First-principles data

At the GW (G0W0 from PBE) level, Sr3PCl3 in Pm-3m (using the Ca3PCl3 cell parameters) shows a calculated E_gap of 1.93 eV.
At the DFT (PBE) level, SnGe2O6 in C2 (+2% biaxial strain in the (010) plane, other dimensions held) shows a calculated E_gap of 2.47 eV.